With r²SCAN, we obtain for the vanadium nickel hydride V$_{2}$NiH$_{6}$ (Cm) a heat of formation of -0.15 eV/atom.